Simulation summary

Compound & System & Theory & Remark & Segregation energy from an interstitial site in bulk CoAl (negative if bound) [eV] \\
\hline
interstitial O at the coincidence interface of CoAl(110) with Si-terminated 3C-SiC(111) & most stable interstitial site, one solute atom per 0.90 nm², matched at 8:11 surface cells, rotated by 12.4°, SiC strained by 3.1% and -3.3% & DFT-r2SCAN & not checked against measurements; an idealized interface, with no sites tried inside the SiC; may not be fully relaxed; the host has moments that may be an artifact; the interface was relaxed in a higher electronic state & -4.03 \\